aluminum in Fm-3m, no. 225, bound vacancy–sulfur pair, S next to 9 Al by r2SCAN+rVV10 on rescaled r2SCAN geometries (remark: not checked against measurements) -> binding energy of interstitial S to the vacancy (positive if they attract, without zero-point energy) 2.14 eV, binding energy of interstitial S to the vacancy (positive if they attract, with zero-point energy from r2SCAN) 2.18 eV
IrSi in Pnma, S trapped at a vacancy of Si, S next to 6 Ir and 2 Si by r²SCAN (remark: not checked against measurements) -> binding energy of interstitial S to the vacancy (positive if they attract, without zero-point energy) 4.52 eV, binding energy of interstitial S to the vacancy (positive if they attract, with zero-point energy) 4.55 eV